DFT results

LAK on r2SCAN geometries run on low-density non-crystalline InGaZnO₄ (mass density 4.75 g/cm³), O atom (bonded to 2 In and 1 Ga at 1.81 to 2.20 Å), defect-free, melt-quenched sample 2 (remark: such values missed their lab check; a learned potential made the glass) finished: electric quadrupole coupling constant C_Q of the O-17 nucleus = 3.99 MHz